We ran r2SCAN+rVV10 on YZrTe2 [P-3m1] (partner: Mg(0001), face: (0 0 1)) and found that its work of adhesion to Mg(0001) (r2SCAN+rVV10) is 1.86 J/m².
We ran r2SCAN+rVV10 on Sr9In3O2 [P-3m1] and found that its work of adhesion to Mg(0001) (r2SCAN+rVV10) is 1.30 J/m², its excess energy per unit area of the interface with magnesium (0001) at the r²SCAN+rVV10 level is 0.11 J/m² and its r2SCAN+rVV10 wetting ratio with Mg(0001) is 0.92.
When Mg2ZrN2 [P-3m1] is calculated with r2SCAN+rVV10, the work of adhesion to Mg(0001) (r2SCAN+rVV10) is 1.75 J/m², the excess energy per unit area of the interface with magnesium (0001) at the r²SCAN+rVV10 level is 0.06 J/m² and the r2SCAN+rVV10 wetting ratio with Mg(0001) is 1.23.
When Ta6CN2 [P312] (partner: Mg(0001)) is calculated with r2SCAN+rVV10, the work of adhesion to Mg(0001) (r2SCAN+rVV10) is 3.38 J/m².
We ran r2SCAN+rVV10 on Ho4Pt9Al24 [P-1] (partner: Mg(0001)) and found that its work of adhesion to Mg(0001) (r2SCAN+rVV10) is 1.62 J/m², its r2SCAN+rVV10 wetting ratio with Mg(0001) is 1.14 and its excess energy per unit area of the interface with magnesium (0001) at the r²SCAN+rVV10 level is 0.69 J/m².
We ran r2SCAN+rVV10 on D022 TaAl3 (partner: Mg(0001)) and found that its work of adhesion to Mg(0001) (r2SCAN+rVV10) is 2.00 J/m², its r2SCAN+rVV10 wetting ratio with Mg(0001) is 1.41 and its excess energy per unit area of the interface with magnesium (0001) at the r²SCAN+rVV10 level is 0.71 J/m².
When Mg2TaN2 [P-3m1] is calculated with r2SCAN+rVV10, the work of adhesion to Mg(0001) (r2SCAN+rVV10) is 1.64 J/m² and the r2SCAN+rVV10 wetting ratio with Mg(0001) is 1.16.
We ran r2SCAN+rVV10 on Hf6Al2O [Fm-3m] (partner: Mg(0001)) and found that its work of adhesion to Mg(0001) (r2SCAN+rVV10) is 2.21 J/m².